First-principles data

With rev-vdW-DF2, we obtain for the band of the O-H stretch of hydrogen-bonded OH bonded to Si (one mode per cell) at the reacting site after the step O-HfCl3* + N2H4 → O-HfCl2(NHNH2)* + HCl (earlier: HfCl4 binds at O-H and loses Cl as HCl) on OH-terminated α-cristobalite SiO2(101) with 4.9 single Si-OH groups per nm² (slab model with a cell area of 1.6 nm²) (remark: the product may have lower forms) a mean length of the stretching bonds of 0.999 Å.
Calculations on the band of the antisymmetric C-H stretch of CH3 bonded to N (the lower in wavenumber of 2 such; one mode per cell) at the reacting site after the step Hf(NEtMe)4 → Hf(NEtMe)3* + NEtMe* on bare Si(100), with buckled dimers (p(2×2)) (1.2 nm² cell) with rev-vdW-DF2 (remark: the product may have lower forms) yield a mean length of the stretching bonds of 1.110 Å.
With rev-vdW-DF2, we obtain for the band of the symmetric N-H stretch of weakly hydrogen-bonded NH2 bonded to Si (2 modes per cell) at the reacting site after the step N-H* + Hf(MeCp)2Me(OMe) → N-Hf(MeCp)2(OMe)* + CH4 on (0001) face of beta-Si3N4 carrying 6.0 NH2 sites and 6.0 NH sites per nm² (slab model with a cell area of 1.5 nm²) (remark: the product may have lower forms) a mean length of the stretching bonds of 1.022 Å.